Within DFT (PBEsol), BaPbHf2O6 (Pmm2) is found to have a calculated energy gap of 3.57 eV. Within WC, Ti3NbO8 (P-4m2) is found to have a D(E) averaged from about 0.4 eV below to about 0.4 eV above E_F of 0.392 states/eV per atom, a spin polarization near the Fermi level of 47.07 % and a max. atomic spin moment m_s of 0.172 Bohr magnetons.